First-principles data

TiHfSbP (P3̄m1) by r2SCAN meta-GGA => electric field gradient (EFG) Vzz at hafnium nuclei -4.28 ×10²¹ V/m², η of the EFG at Hf 0.00, magnitude of e²qQ/h at the Hf site 349 MHz, highest-frequency Hf NQR line 74.7 MHz, electric field gradient (EFG) Vzz at titanium nuclei -0.83 ×10²¹ V/m², η of the EFG at Ti 0.00
Pt₃MnSr₂As₄ (P4̄m2) by HSE06 hybrid DFT => computed bandgap energy 0.00 eV